DFT results

crystal & case & method & remark & result \\
\hline
gaseous IrMe(CO)3 & name: tricarbonyl(methyl)iridium & ωB97M-V//ωB97X-D3(BJ) & - & C 2p character of the added electron's orbital in the geometry-optimised anion 62 %; O 2p character of the added electron's orbital in the geometry-optimised anion 24 %; added-electron orbital character not attributable to occupied free-atom shells (geometry-optimized anion) 10 %; r_rms of the extra electron's orbital in the relaxed anion 2.4 Å \\
gaseous Ru(PhEt)(cod) & name: (1,5-cyclooctadiene)(ethylbenzene)ruthenium & ωB97M-V//ωB97X-D3(BJ) & the ion is at best metastable & C 2p character of the added electron's orbital in the geometry-optimised anion 80 %; Ru 4d character of the added electron's orbital in the geometry-optimised anion 6 %; added-electron orbital character not attributable to occupied free-atom shells (geometry-optimized anion) 7 %; r_rms of the extra electron's orbital in the relaxed anion 2.4 Å \\
gaseous tfac & name: the neutral radical of the trifluoroacetylacetonato ligand & ωB97M-V//ωB97X-D3(BJ) & - & C 2p character of the added electron's orbital in the geometry-optimised anion 55 %; O 2p character of the added electron's orbital in the geometry-optimised anion 42 %; r_rms of the extra electron's orbital in the relaxed anion 1.8 Å \\
gaseous AlMe3(CO) & name: carbonyltrimethylaluminium & ωB97M-V//ωB97X-D3(BJ) & - & C 2p character of the added electron's orbital in the geometry-optimised anion 64 %; O 2p character of the added electron's orbital in the geometry-optimised anion 26 %; added-electron orbital character not attributable to occupied free-atom shells (geometry-optimized anion) 6 %; r_rms of the extra electron's orbital in the relaxed anion 1.6 Å \\
gaseous C6F5 & name: pentafluorophenyl radical & ωB97M-V//ωB97X-D3(BJ) & - & C 2p character of the added electron's orbital in the geometry-optimised anion 69 %; C 2s character of the added electron's orbital in the geometry-optimised anion 21 %; F 2p character of the added electron's orbital in the geometry-optimised anion 5 %; added-electron orbital character not attributable to occupied free-atom shells (geometry-optimized anion) 4 %; r_rms of the extra electron's orbital in the relaxed anion 1.4 Å \\
gaseous SnF4(C2H4) & name: (ethylene)tetrafluorotin & ωB97M-V//ωB97X-D3(BJ) & - & C 2p character of the added electron's orbital in the geometry-optimised anion 77 %; F 2p character of the added electron's orbital in the geometry-optimised anion 7 %; Sn 5s character of the added electron's orbital in the geometry-optimised anion 7 %; r_rms of the extra electron's orbital in the relaxed anion 1.8 Å \\
gaseous MnMe(CO)2 & name: dicarbonyl(methyl)manganese & ωB97M-V//ωB97X-D3(BJ) & spin-contaminated & C 2p character of the added electron's orbital in the geometry-optimised anion 45 %; O 2p character of the added electron's orbital in the geometry-optimised anion 25 %; Mn 3d character of the added electron's orbital in the geometry-optimised anion 24 %; added-electron orbital character not attributable to occupied free-atom shells (geometry-optimized anion) 6 %; r_rms of the extra electron's orbital in the relaxed anion 1.8 Å \\
gaseous CuCp(C2Me2) & name: (2-butyne)(cyclopentadienyl)copper & ωB97M-V//ωB97X-D3(BJ) & the ion is at best metastable & C 2p character of the added electron's orbital in the geometry-optimised anion 63 %; Cu 4s character of the added electron's orbital in the geometry-optimised anion 17 %; C 2s character of the added electron's orbital in the geometry-optimised anion 8 %; H 1s character of the added electron's orbital in the geometry-optimised anion 7 %; added-electron orbital character not attributable to occupied free-atom shells (geometry-optimized anion) 4 %; r_rms of the extra electron's orbital in the relaxed anion 2.0 Å \\
gaseous C5F10O & name: perfluoro(3-methyl-2-butanone) & ωB97M-V//ωB97X-D3(BJ) & - & C 2p character of the added electron's orbital in the geometry-optimised anion 48 %; O 2p character of the added electron's orbital in the geometry-optimised anion 36 %; F 2p character of the added electron's orbital in the geometry-optimised anion 7 %; added-electron orbital character not attributable to occupied free-atom shells (geometry-optimized anion) 5 %; r_rms of the extra electron's orbital in the relaxed anion 1.6 Å \\
gaseous Si(OMe)3(O2CH) & name: (formato)trimethoxysilane & ωB97M-V//ωB97X-D3(BJ) & the ion is at best metastable & C 2p character of the added electron's orbital in the geometry-optimised anion 52 %; O 2p character of the added electron's orbital in the geometry-optimised anion 31 %; C 2s character of the added electron's orbital in the geometry-optimised anion 6 %; r_rms of the extra electron's orbital in the relaxed anion 1.5 Å \\
gaseous MoCl(NCMe) & name: (acetonitrile)chloromolybdenum & ωB97M-V//ωB97X-D3(BJ) & spin-contaminated & C 2p character of the added electron's orbital in the geometry-optimised anion 40 %; N 2p character of the added electron's orbital in the geometry-optimised anion 21 %; C 2s character of the added electron's orbital in the geometry-optimised anion 13 %; Mo 4d character of the added electron's orbital in the geometry-optimised anion 9 %; H 1s character of the added electron's orbital in the geometry-optimised anion 5 %; added-electron orbital character not attributable to occupied free-atom shells (geometry-optimized anion) 8 % \\
gaseous CS & name: carbon monosulfide & ωB97M-V//ωB97X-D3(BJ) & - & C 2p character of the added electron's orbital in the geometry-optimised anion 63 %; S 3p character of the added electron's orbital in the geometry-optimised anion 30 %; added-electron orbital character not attributable to occupied free-atom shells (geometry-optimized anion) 7 %; r_rms of the extra electron's orbital in the relaxed anion 1.8 Å \\
gaseous PtCl2(CO)2 & name: dicarbonyldichloroplatinum & ωB97M-V//ωB97X-D3(BJ) & - & C 2p character of the added electron's orbital in the geometry-optimised anion 30 %; Pt 5d character of the added electron's orbital in the geometry-optimised anion 21 %; Cl 3p character of the added electron's orbital in the geometry-optimised anion 18 %; O 2p character of the added electron's orbital in the geometry-optimised anion 16 %; C 2s character of the added electron's orbital in the geometry-optimised anion 9 %; r_rms of the extra electron's orbital in the relaxed anion 2.2 Å \\
gaseous ZrF4(C2H4) & name: (ethylene)tetrafluorozirconium & ωB97M-V//ωB97X-D3(BJ) & - & C 2p character of the added electron's orbital in the geometry-optimised anion 68 %; Zr 4d character of the added electron's orbital in the geometry-optimised anion 18 %; F 2p character of the added electron's orbital in the geometry-optimised anion 5 %; r_rms of the extra electron's orbital in the relaxed anion 1.8 Å \\
gaseous AlF3(CO) & name: carbonyltrifluoroaluminium & ωB97M-V//ωB97X-D3(BJ) & - & C 2p character of the added electron's orbital in the geometry-optimised anion 59 %; O 2p character of the added electron's orbital in the geometry-optimised anion 28 %; added-electron orbital character not attributable to occupied free-atom shells (geometry-optimized anion) 5 %; r_rms of the extra electron's orbital in the relaxed anion 1.5 Å \\
gaseous AlMe2(acac) & name: (acetylacetonato)dimethylaluminium & ωB97M-V//ωB97X-D3(BJ) & - & C 2p character of the added electron's orbital in the geometry-optimised anion 65 %; O 2p character of the added electron's orbital in the geometry-optimised anion 21 %; H 1s character of the added electron's orbital in the geometry-optimised anion 9 %; added-electron orbital character not attributable to occupied free-atom shells (geometry-optimized anion) 5 %; r_rms of the extra electron's orbital in the relaxed anion 2.1 Å \\